GaN, Wᵢ center, spin-1/2 center with charge +1, near-Cs symmetry by DD-PBE0 on HSE06 geometries -> sum of Ga atomic spin populations 0.15 electrons, sum of N atomic spin populations 0.23 electrons, sum of W atomic spin populations 0.61 electrons
InGaZnO₄ (space group P2/m, #10), Va_O center, Ga/Zn row ordering, q = +1, S = 1/2, O site with 3 In + 1 Zn neighbors (mean distance 2.12 Å), near-Cs symmetry by PBEsol on HSE06 geometries (remark: this charge is never the stable one) -> sum of Ga atomic spin populations 0.04 electrons, sum of In atomic spin populations 0.34 electrons, sum of O atomic spin populations 0.53 electrons, sum of Zn atomic spin populations 0.10 electrons
bixbyite In₂O₃ (space group Ia3̄, #206), Ga_In-Ga_In pair, net charge +1, electron spin 1/2, host In sites with 6 bonds to O averaging 2.18 Å and 6 averaging 2.19 Å, symmetry close to C1 by HSE -> sum of Ga atomic spin populations -0.01 electrons, sum of In atomic spin populations -0.02 electrons, sum of O atomic spin populations 1.03 electrons
monoclinic Ga₂O₃, Sn_Ga-Va_Ga pair, charge 0, spin 1, on the Ga site with 4 O at a mean 1.84 Å and the Ga site with 4 O at a mean 1.84 Å, about C2h symmetry by PBEsol on HSE06 geometries -> sum of Ga atomic spin populations -0.03 electrons, sum of O atomic spin populations 2.03 electrons, sum of Sn atomic spin populations 0.00 electrons